SevenNet-0 (machine-learned potential) gives N2ScY (space group P4/mmm) (uniaxial [110] strain of +1%) (remark: without LO-TO splitting) a top optical phonon of 501 cm-1.
SevenNet-0 (machine-learned potential) gives wurtzite cadmium selenide (space group P6_3mc) (remark: without LO-TO splitting) a top optical phonon of 167 cm-1.
PET-OMAD-S (machine-learned potential) predicts that Mg2CdPCl3 (space group P4/mmm) (remark: without LO-TO splitting) has a top optical phonon of 335 cm-1.
DFT (r2SCAN) gives HgZnSTe (space group P-4m2) (remark: without LO-TO splitting) a top optical phonon of 266 cm-1.